Simulation summary

monoclinic PuV3O9 [C2/c] by r2SCAN+U → V–O nearest-neighbor distance 1.66 Å, Pu–O nearest-neighbor distance 2.32 Å
Na2U2PuSe6 [C2/m] by r2SCAN+rVV10 → number of electrons in occupied 6d states per U atom 2.2, number of electrons in occupied 5f states per U atom 3.0, occupied U 5f band center relative to the valence band maximum -0.72 eV, number of electrons in occupied 6d states per Pu atom 2.0, number of electrons in occupied 5f states per Pu atom 5.3, occupied Pu 5f band center relative to the valence band maximum -1.19 eV
orthorhombic SrSn3Te4 [Cmmm] by r2SCAN+rVV10 → E_hull 42 meV/atom, E_coh 3.48 eV per atom, mass per unit volume 5.94 g/cm3, ΔEf with SOC -0.667 eV per atom
rhombohedral ScCu4ZnGa2 [R-3m] by r²SCAN → imaginary part of the interband dielectric function at 0.5 eV 68, imaginary part of the interband dielectric function at 0.75 eV 28, imaginary part of the interband dielectric function at 1 eV 20, imaginary part of the interband dielectric function at 1.25 eV 17, imaginary part of the interband dielectric function at 1.5 eV 20, imaginary part of the interband dielectric function at 2 eV 11
tetragonal Fe4Ir2AlSi [P-4m2] by r²SCAN → magnitude of the spin contribution to the iridium magnetic moment in the presence of SOC 0.33 μB, total spin moment M_spin with spin–orbit coupling (SOC) 10.62 μB per formula unit
layered perovskite Rb2NiF4 by r2SCAN+U → Ni quadrupolar coupling magnitude 13.3 MHz, Ni NQR frequency ν_NQR (highest line) 6.63 MHz
monoclinic Cs3HSe2O8 [C2/c] by r²SCAN → C11 31.2 GPa, C12 11.7 GPa, C13 15.6 GPa, C22 32.9 GPa, C23 18.0 GPa, C33 36.7 GPa
monoclinic La6Ir3Pt [P2_1/m] by r²SCAN → DOS at the Fermi level 0.63 per eV per atom